At the PBEsol at r²SCAN's lattice level, a complex of an O dopant on a P site and a Si dopant on an In site (O_P–Si_In) in ZB InP (defect charge +2, Cs point symmetry) (remark: the defect has a further local mode, which wasn't calculated) shows a Si-O bond distance at the defect in the 64-site cell with one k-point of 1.633 Å.